| formula | space group | case | theory | average nearest-neighbor outward relaxation at the defect site [Å] | maximum displacement of a host atom from its unrelaxed position [Å] |
|---|---|---|---|---|---|
| Pd5AuAs | P4/mmm | neutral Au vacancy, 28-atom cell | r²SCAN | -0.030 | 0.056 |